Simulation summary

| compound | space group | theory | volume [Å³ per atom] |
|---|---|---|---|
| cubic SiGe | I2₁3 | hybrid DFT (HSE06) | 19.5 |